Calculated properties

Formula	Symmetry	Case	Functional	Remark	Result
Hf2S(10-10) surface	#194	8.8 Å thick layer	PBE	-	near-Fermi-level density of states (DOS, window half-width ≈ 0.2 eV) 0.903 states/eV per atom
Ga2NP	#160	-	PBEsol	-	near-Fermi-level density of states (DOS, window half-width ≈ 0.2 eV) 0.079 states/eV per atom
MnNi3	-	(111) thin film, roughly 8 Å in thickness, outermost Ni sites occupied by Co	PBEsol	doubtful	near-Fermi-level density of states (DOS, window half-width ≈ 0.2 eV) 1.186 states/eV per atom
MoPI	#186	nanosheet, 2L	LDA	-	near-Fermi-level density of states (DOS, window half-width ≈ 0.2 eV) 0.489 states/eV per atom
B2 RuTi(1 1 0) surface	#221	10.9 Å thick layer	r²SCAN+rVV10	-	near-Fermi-level density of states (DOS, window half-width ≈ 0.2 eV) 0.621 states/eV per atom
RuIrGaAl(1 1 0) surface	#99	6.3 Å thick layer	PBE	-	near-Fermi-level density of states (DOS, window half-width ≈ 0.2 eV) 0.897 states/eV per atom
ZrSnS2Se2	#10	nanosheet, 1 layer thick	PBE+D3(BJ)	doubtful	near-Fermi-level density of states (DOS, window half-width ≈ 0.2 eV) 0.143 states/eV per atom
Mg3Sc	-	(111) thin film, roughly 8 Å in thickness, outermost Mg sites occupied by Pd	PBE	-	near-Fermi-level density of states (DOS, window half-width ≈ 0.2 eV) 0.826 states/eV per atom
CrB2	-	(11-20) thin film, thickness ≈ 7 Å	PBEsol	-	near-Fermi-level density of states (DOS, window half-width ≈ 0.2 eV) 0.607 states/eV per atom; spin polarization P close to the Fermi level -9.39 %; maximum local spin moment 0.625 μB
LiPt2Sn	P63/mmc	(10-10) surface, 3.9 Å film	PBE	doubtful	near-Fermi-level density of states (DOS, window half-width ≈ 0.2 eV) 0.656 states/eV per atom
In2TeSe(1 1 0) surface	#123	12.2 Å thick layer	PBE	-	near-Fermi-level density of states (DOS, window half-width ≈ 0.2 eV) 0.419 states/eV per atom
Au	Fm-3m	(111) surface, 4.7 Å film	PBE+D3	-	near-Fermi-level density of states (DOS, window half-width ≈ 0.2 eV) 0.316 states/eV per atom